Computed values

MgGaAlTe$_{4}$ in I$\bar{4}$ by r²SCAN+rVV10 → maximum directional lattice thermal conductivity at 300 K from the Boltzmann transport equation with r2SCAN 5.71 W m-1 K-1
KHo$_{2}$CuSe$_{4}$ in Cmcm by DFT-r2SCAN → maximum directional lattice thermal conductivity at 300 K from the Boltzmann transport equation with r2SCAN 2.87 W m-1 K-1
BiGa$_{2}$S$_{4}$ in P4/nnc by r²SCAN+rVV10 → maximum directional lattice thermal conductivity at 300 K from the Boltzmann transport equation with r2SCAN 7.55 W m-1 K-1
CaSnTeO$_{6}$ in P312 by DFT-r2SCAN → maximum directional lattice thermal conductivity at 300 K from the Boltzmann transport equation with r2SCAN 12.55 W m-1 K-1
Na$_{6}$MgBr$_{8}$ in Fm$\bar{3}$m by DFT-r2SCAN → maximum directional lattice thermal conductivity at 300 K from the Boltzmann transport equation with r2SCAN 0.95 W m-1 K-1
Y$_{2}$CS in R$\bar{3}$m by DFT-r2SCAN → maximum directional lattice thermal conductivity at 300 K from the Boltzmann transport equation with r2SCAN 13.29 W m-1 K-1, r2SCAN gain in phonon thermal conductivity at 300 K with all elements monoisotopic 0.6 %
ZnBe2Se3 in Cc by DFT-r2SCAN → maximum directional lattice thermal conductivity at 300 K from the Boltzmann transport equation with r2SCAN 20.40 W m-1 K-1
Zn$_{3}$BeTe$_{4}$ in I$\bar{4}$2m, temperature: 300, grain: 20 by r²SCAN+rVV10 → maximum directional lattice thermal conductivity at 300 K from the Boltzmann transport equation with r2SCAN 16.15 W m-1 K-1, mean κ$_{lat}$ at 300 K with no phonon–isotope scattering (r2SCAN phonon BTE) 16.49 W m-1 K-1, proportion of heat-carrying phonon scattering due to four-phonon interactions in an r2SCAN BTE calculation at 300 K 14.3 %, phonon mean free path at 50% cumulative lattice thermal conductivity at 300 K (BTE, r2SCAN) 355.2 nm, lattice thermal conductivity κ$_{a}$ at 300 K from r2SCAN BTE calculations 16.15 W m-1 K-1, component of the lattice thermal conductivity tensor along b at 300 K (DFT-r2SCAN, BTE) 16.15 W m-1 K-1
Lu$_{2}$SeS$_{2}$ in Immm by r²SCAN+rVV10 → maximum directional lattice thermal conductivity at 300 K from the Boltzmann transport equation with r2SCAN 8.66 W m-1 K-1
Ge(TeO$_{3}$)$_{2}$ in P2$_{1}$/c by DFT-r2SCAN → maximum directional lattice thermal conductivity at 300 K from the Boltzmann transport equation with r2SCAN 11.27 W m-1 K-1
ordered Mg$_{0.875}$Cd$_{0.0625}$Zn$_{0.0625}$O in P4/mmm by DFT-r2SCAN → maximum directional lattice thermal conductivity at 300 K from the Boltzmann transport equation with r2SCAN 16.05 W m-1 K-1, r2SCAN gain in phonon thermal conductivity at 300 K with all elements monoisotopic 3.11 %
Cu$_{2}$AlBSe$_{4}$ in I$\bar{4}$ by DFT-r2SCAN → maximum directional lattice thermal conductivity at 300 K from the Boltzmann transport equation with r2SCAN 5.37 W m-1 K-1
Ba3Ga4O9 in P-1 by DFT-r2SCAN → maximum directional lattice thermal conductivity at 300 K from the Boltzmann transport equation with r2SCAN 1.72 W m-1 K-1
wurtzite AlN by DFT-r2SCAN → maximum directional lattice thermal conductivity at 300 K from the Boltzmann transport equation with r2SCAN 341.64 W m-1 K-1, r2SCAN gain in phonon thermal conductivity at 300 K with all elements monoisotopic 0.1 %
ordered Cd$_{0.5}$Zn$_{0.5}$Te$_{0.75}$S$_{0.25}$ in C2 by r²SCAN+rVV10 → maximum directional lattice thermal conductivity at 300 K from the Boltzmann transport equation with r2SCAN 4.90 W m-1 K-1
Sr$_{3}$Ga$_{2}$O$_{6}$ in Pbcn, temperature: 300 by DFT-r2SCAN → maximum directional lattice thermal conductivity at 300 K from the Boltzmann transport equation with r2SCAN 1.50 W m-1 K-1, mean κ$_{lat}$ at 300 K with no phonon–isotope scattering (r2SCAN phonon BTE) 1.29 W m-1 K-1, proportion of heat-carrying phonon scattering due to four-phonon interactions in an r2SCAN BTE calculation at 300 K 18.1 %, phonon mean free path at 50% cumulative lattice thermal conductivity at 300 K (BTE, r2SCAN) 8.5 nm, lattice thermal conductivity κ$_{a}$ at 300 K from r2SCAN BTE calculations 1.50 W m-1 K-1, component of the lattice thermal conductivity tensor along b at 300 K (DFT-r2SCAN, BTE) 0.93 W m-1 K-1
MgGeTeO$_{6}$ in P312, temperature: 300 by DFT-r2SCAN → maximum directional lattice thermal conductivity at 300 K from the Boltzmann transport equation with r2SCAN 16.10 W m-1 K-1, mean κ$_{lat}$ at 300 K with no phonon–isotope scattering (r2SCAN phonon BTE) 13.48 W m-1 K-1, proportion of heat-carrying phonon scattering due to four-phonon interactions in an r2SCAN BTE calculation at 300 K 4.1 %, phonon mean free path at 50% cumulative lattice thermal conductivity at 300 K (BTE, r2SCAN) 42.6 nm, lattice thermal conductivity κ$_{a}$ at 300 K from r2SCAN BTE calculations 16.10 W m-1 K-1, component of the lattice thermal conductivity tensor along b at 300 K (DFT-r2SCAN, BTE) 16.10 W m-1 K-1
CuGaSnS$_{4}$ in I$\bar{4}$ by DFT-r2SCAN → maximum directional lattice thermal conductivity at 300 K from the Boltzmann transport equation with r2SCAN 12.00 W m-1 K-1
InAl$_{2}$F$_{9}$ in P321 by DFT-r2SCAN → maximum directional lattice thermal conductivity at 300 K from the Boltzmann transport equation with r2SCAN 5.20 W m-1 K-1
AuScS$_{2}$ in R$\bar{3}$m by DFT-r2SCAN → maximum directional lattice thermal conductivity at 300 K from the Boltzmann transport equation with r2SCAN 9.49 W m-1 K-1
GaAlP2 in P-4m2 by r²SCAN+rVV10 → maximum directional lattice thermal conductivity at 300 K from the Boltzmann transport equation with r2SCAN 58.17 W m-1 K-1
Bi$_{2}$Ge$_{3}$O$_{9}$ in P6$_{3}$/m by DFT-r2SCAN → maximum directional lattice thermal conductivity at 300 K from the Boltzmann transport equation with r2SCAN 0.99 W m-1 K-1
Sr$_{3}$Rh(CN)$_{3}$ in P6$_{3}$/m by DFT-r2SCAN → maximum directional lattice thermal conductivity at 300 K from the Boltzmann transport equation with r2SCAN 2.49 W m-1 K-1
ZnGaAsS in R3m by r²SCAN+rVV10 → maximum directional lattice thermal conductivity at 300 K from the Boltzmann transport equation with r2SCAN 22.80 W m-1 K-1
Sr$_{2}$CuGaO$_{3}$S in P4/nmm by r²SCAN+rVV10 → maximum directional lattice thermal conductivity at 300 K from the Boltzmann transport equation with r2SCAN 4.03 W m-1 K-1
cristobalite-type BPO$_{4}$ by DFT-r2SCAN → maximum directional lattice thermal conductivity at 300 K from the Boltzmann transport equation with r2SCAN 55.01 W m-1 K-1
Ga$_{2}$Al$_{4}$O$_{9}$ in C2/m, temperature: 300, grain: 20 by DFT-r2SCAN → maximum directional lattice thermal conductivity at 300 K from the Boltzmann transport equation with r2SCAN 22.25 W m-1 K-1, mean κ$_{lat}$ at 300 K with no phonon–isotope scattering (r2SCAN phonon BTE) 20.50 W m-1 K-1, proportion of heat-carrying phonon scattering due to four-phonon interactions in an r2SCAN BTE calculation at 300 K 2.4 %, phonon mean free path at 50% cumulative lattice thermal conductivity at 300 K (BTE, r2SCAN) 115.4 nm, lattice thermal conductivity κ$_{a}$ at 300 K from r2SCAN BTE calculations 17.66 W m-1 K-1, component of the lattice thermal conductivity tensor along b at 300 K (DFT-r2SCAN, BTE) 22.25 W m-1 K-1
RbCuHfSe$_{3}$ in Cmcm, temperature: 300 by DFT-r2SCAN → maximum directional lattice thermal conductivity at 300 K from the Boltzmann transport equation with r2SCAN 2.25 W m-1 K-1, mean κ$_{lat}$ at 300 K with no phonon–isotope scattering (r2SCAN phonon BTE) 1.55 W m-1 K-1, proportion of heat-carrying phonon scattering due to four-phonon interactions in an r2SCAN BTE calculation at 300 K 17.6 %, phonon mean free path at 50% cumulative lattice thermal conductivity at 300 K (BTE, r2SCAN) 11.6 nm, lattice thermal conductivity κ$_{a}$ at 300 K from r2SCAN BTE calculations 2.25 W m-1 K-1, component of the lattice thermal conductivity tensor along b at 300 K (DFT-r2SCAN, BTE) 0.53 W m-1 K-1
In$_{2}$SnO$_{5}$ in I4$_{1}$/amd by DFT-r2SCAN → maximum directional lattice thermal conductivity at 300 K from the Boltzmann transport equation with r2SCAN 3.09 W m-1 K-1
Cu$_{2}$AlBS$_{4}$ in I$\bar{4}$ by DFT-r2SCAN → maximum directional lattice thermal conductivity at 300 K from the Boltzmann transport equation with r2SCAN 8.03 W m-1 K-1
AgGa$_{3}$As$_{2}$Se$_{2}$ in C2, temperature: 300 by DFT-r2SCAN → maximum directional lattice thermal conductivity at 300 K from the Boltzmann transport equation with r2SCAN 5.13 W m-1 K-1, mean κ$_{lat}$ at 300 K with no phonon–isotope scattering (r2SCAN phonon BTE) 4.57 W m-1 K-1, proportion of heat-carrying phonon scattering due to four-phonon interactions in an r2SCAN BTE calculation at 300 K 13.0 %, phonon mean free path at 50% cumulative lattice thermal conductivity at 300 K (BTE, r2SCAN) 115.0 nm, lattice thermal conductivity κ$_{a}$ at 300 K from r2SCAN BTE calculations 4.02 W m-1 K-1, component of the lattice thermal conductivity tensor along b at 300 K (DFT-r2SCAN, BTE) 4.47 W m-1 K-1
BaLa$_{2}$ZnO$_{5}$ in I4/mcm by DFT-r2SCAN → maximum directional lattice thermal conductivity at 300 K from the Boltzmann transport equation with r2SCAN 2.80 W m-1 K-1